Within r2SCAN, the Ti_Cu–Ti_Cu defect pair in copper in Fm-3m (108-site supercell, 2.71 Å apart, on lattice sites 2.53 Å apart, sharing 4 host neighbours, parallel moments) is found to have an excess relaxation volume of the pair over the two separated defects combined of 0.9 Å^3, a largest displacement among the host lattice atoms of 0.08 angstrom, a Bader charge on Ti of 1.29 e, a shortest Ti-Cu interatomic distance of 2.52 angstrom and a Ti off-site displacement of 0.09 angstrom.